We ran HSE06 ΔSCF on r²SCAN+rVV10 geometries on a Hf atom (bonded to 4 N, and to 2 O of the surface) of intact adsorbed Hf(NMe2)4 on bare monoclinic HfO2(001) (coverage 0.95 per nm²) (remark: its lab check passed, but had no case like this; the surface is metastable, as it has a lower form; partly dissociated, with a bond stretched by over 18%; includes a rearrangement of the slab; its calibration, in a metal, may not carry over; less sure for a transition metal in a compound) and found that its core-level Hf 4f7/2 binding energy (from the vacuum level of the adsorbate-free surface, calibrated to one measured line) is 21.02 eV.